First-principles data

- NbNi$_{4}$Ge$_{2}$ [P4$_{2}$/mnm]: DFT-r2SCAN Ni quadrupolar coupling constant C$_{Q}$ (absolute value) 4.64 MHz, frequency of the uppermost Ni NQR line 2.39 MHz, electric field gradient (EFG) V$_{zz}$ at germanium nuclei -3.79 ×10²¹ V/m², germanium electric field gradient (EFG) asymmetry parameter 0.37, Ge quadrupolar coupling constant C$_{Q}$ (absolute value) 18.0 MHz, frequency of the uppermost Ge NQR line 2.96 MHz